First-principles data

At the r2SCAN ΔSCF on r2SCAN+rVV10 geometries level, a C atom (bonded to O and 2 C; one of 2 alike) of intact adsorbed acetylacetone (enol) on clean GaAs(110) (surface coverage 0.74 nm⁻²) (remark: not checked against measurements; less sure, as electrons probably drifted into a level that the hole pulls down) shows a C 1s core-level shift relative to C bonded to O and 2 C in gas-phase Hacac (heavy-atom neighbors at 1.25, 1.43 and 1.50 Å) of -0.98 eV and a final-state (screening) part of the C 1s shift (relative to C bonded to O and 2 C in gaseous Hacac, 1.25, 1.43 and 1.50 Å from its heavy neighbours) of -2.72 eV.
According to rev-vdW-DF2, NH3 on Ru(0001)-(1×1)-H with H in fcc hollow sites (non-dissociative adsorption, θ = 0.99 nm⁻²) has a shortest N(adsorbate)-Ru(surface) bond length of 2.38 Å.
According to HSE06 ΔSCF on r2SCAN geometries, an O atom (neighbours Ga at 1.81 Å (which has 4 O), Zn at 1.98 Å (5 O), In at 2.09 Å (5 O); 2.96 Å from the defect) at an O vacancy (charge +2; the missing O was bonded to 3 In and 1 Ga; nearest metals Ga at 2.1 Å, In at 2.3 Å, In at 2.4 Å, In at 2.8 Å and Zn at 2.9 Å) in amorphous In-Ga-Zn-O (In:Ga:Zn = 3:2:1) (remark: not checked against measurements; a learned potential made the glass; includes a lasting rearrangement of the glass; without the cell's charged background, about 0.2 eV higher per unit of positive charge) has a ΔBE(O 1s) relative to the O mean in the defect-free film of -0.46 eV.
According to transition-state theory on PBE0-D3(BJ) with Lindemann falloff, the gas-phase reaction Al(CH3)2F → Al(CH2)F + CH4 (remark: the same calculation in ωB97M-V missed its lab check on main-group rates) has a log10 of the rate coefficient in s⁻¹ at 300 °C with N2 as bath gas at 100 Pa of -17.2.
At the HSE06 level, a Ru_B center in hexagonal boron nitride (Δμ_i = 0 for all elements, relative to the elemental phases) (remark: a hybrid suits this metal reservoir poorly; not checked against measurements) shows a charge-state -3 formation energy (E_F at the VB maximum) of 21.38 eV.
At the one-shot HSE06 on r2SCAN+rVV10 orbitals and geometries level, an unsupported 5-cation-layer Hf0.5Zr0.5O2 (-111) slab cleaved from the monoclinic P21/c phase (3 H2O adsorbed on each side of the slab per 44 Å² cell, alternating Hf and Zr cation planes) (remark: not checked against measurements) shows an E − E_ref (ref.: bulk monoclinic P21/c with isolated H2O at 0 K) of -18.0 meV per cation.
At the r2SCAN+rVV10 level, the reaction Al (adatom) + Ga (top layer) → Al (top layer) + Ga (adatom) (an adatom's exchange into the top layer) on clean (110)-oriented GaP surface (surface cell area 1.25 nm²) shows a zero-point correction to ΔE_rxn of 0.00 eV.
At the r2SCAN level, the (N_i + B_Ga) complex in gallium nitride (lowest-energy configuration for each charge state) (remark: not checked against measurements) shows a relaxation volume at charge +1, Fermi level at the top of the valence band of 0.1 Å3, an Ω_rel for q = +1 with E_F at the conduction-band minimum of 5.8 Å3, a biaxial strain coefficient of the formation energy ((001) plane, tensile strain positive) in charge state +1, Fermi energy at the valence-band maximum of -93 meV/%, a lowest slope of formation energy vs. tensile strain among defect orientations, uniaxial stress along [100], charge +1, Fermi level at the valence band maximum of -76 meV/% and a max ∂E_form/∂ε for [100] uniaxial stress, tension positive, maximum taken over orientations, charge state q = +1, ε_F = VBM of 58 meV/%.
According to r2SCAN, substitutional La on the Zr site in the TiN(111)/orthorhombic Hf0.5Zr0.5O2/TiN(111) stack with 5.6 extra O atoms per nm² (interface 2, 2.9 Å from the electrode's outermost plane, site with 6 O neighbours, 6.3×10¹³ per cm²) (remark: one site in one model; the oxide holds a little charge at the Fermi level; only its sign was checked against measurements) has an electron barrier shift (positive for an increase in effective work function) of 0.14 eV.
At the ωB97M-V//ωB97X-D3(BJ) level, the gas-phase dissociative ionization e⁻ + Co(iPr-amd) → Co + iPr-amd⁺ (rearranged) + 2 e⁻ (iPr-amd: N,N'-diisopropylacetamidinato) (remark: not checked against measurements) shows a 0 K thermochemical limit for the reaction of 8.78 eV.
At the detailed balance with unit sticking on optB88-vdW//rev-vdW-DF2 level, CpH adsorbed on Mo(111) (remark: the same calculation in rev-vdW-DF2 missed its lab check on binding energies) shows a log10(k_des/s⁻¹) at 200 °C of -5.7, a log10(k_des/s⁻¹) at 300 °C of -1.6 and a log10(k_des/s⁻¹) at 400 °C of 1.2.
According to harmonic transition-state theory on RPBE//rev-vdW-DF2, the reaction (Cp)* → cyclo[CCHCHCHCH]* + H* on Ru/Si-terminated CsCl-type RuSi(110) (remark: the barrier may be too low, as DFT didn't follow the whole path) has a log10 of the forward rate constant in s⁻¹ at 200 °C of 4.4, a log10 of the forward rate constant in s⁻¹ at 300 °C of 6.1, a log10 of the forward rate constant in s⁻¹ at 400 °C of 7.3 and a log10 of the backward rate constant in site⁻¹ s⁻¹ at 300 °C and unit coverages of 7.3.
At the PBEsol level, the band of the bend of SiH bonded to three Si (10 modes per cell) at the reacting site before the step Si-H* + Hf(NEtMe)4 → Si-Hf(NEtMe)3* + HNEtMe on Si(111), with one H on each top Si atom (1.2 nm² cell) (remark: not checked against measurements) shows an IR intensity per cell with the field normal to the surface of 0.0 km/mol.
According to r2SCAN, a Ga atom (with a share of the trapped electrons; neighbours O at 1.83, 1.86 and 1.89 Å; nearest metal In at 2.63 Å; 3.99 Å from the defect) at interstitial H (charge -1; as a hydroxyl; nearest metals Ga at 2.2 Å, Ga at 2.3 Å, Ga at 2.6 Å, Zn at 2.7 Å and Ga at 2.8 Å) in InGaZnO4 quenched into the amorphous state at 270 K ps⁻¹ (remark: not checked against measurements; a learned potential made the glass; metals trap two of the electrons, and in HSE06 such forms are almost never as stable as charge +1; includes a lasting rearrangement of the glass; without the cell's charged background, about 0.2 eV higher per unit of positive charge; with the core hole its sign may differ) has an initial-state chemical shift of the Ga 1s binding energy from its mean in the defect-free film of -0.01 eV and a defect-induced initial-state shift in the Ga 1s binding energy of the same atom of 0.07 eV.
According to r2SCAN, an O atom (neighbours Ga at 1.83 Å (which has 4 O), Ga at 1.98 Å (4 O), In at 2.08 Å (6 O); 3.77 Å from the defect) at interstitial H (charge -1; as H on metal; nearest metals Ga at 1.8 Å, In at 1.9 Å, In at 2.7 Å, Ga at 2.9 Å and Ga at 3.4 Å) in a-InGaO (In:Ga = 1:2) (remark: not checked against measurements; a learned potential made the glass; usually not the lowest form at this charge; without the cell's charged background, about 0.2 eV higher per unit of positive charge; with the core hole its sign may differ) has an initial-state chemical shift of the O 1s binding energy from its mean in the defect-free film of -0.33 eV and a defect-induced initial-state shift in the O 1s binding energy of the same atom of -0.33 eV.
At the transition-state theory on rev-vdW-DF2//r2SCAN+rVV10 (no better than guessing on published processes) level, the initial uptake of dichlorobis(cyclopentadienyl)hafnium after the inhibitor acetylacetone (enol) (100 Pa; a layer with a one-molecule gap in each cell wherever it stays) on bare Ru(0001) as against amorphous HfO2 with 6.7 × 10¹⁴ OH/cm² (p_precursor = 10 Pa) (remark: this method missed its lab check on sticking probabilities; first steps on ideal surfaces, not a film's selectivity; one patch of a glass that a learned potential made; the limits are for a further step that takes 1 s or no time; this approach missed its lab check on selectivity; uptake on HfO2 may be too low; uptake on Ru(0001) is rough) shows a lower bound on the base-10 logarithm of the uptake rate on Ru(0001) relative to HfO2 at 150 °C of 8.0, a lower bound on the base-10 logarithm of the uptake rate on Ru(0001) relative to HfO2 at 250 °C of 6.2, an upper estimate of log10 of the uptake rate on Ru(0001) relative to HfO2 at 150 °C of 17.6 and an upper estimate of log10 of the uptake rate on Ru(0001) relative to HfO2 at 250 °C of 16.5.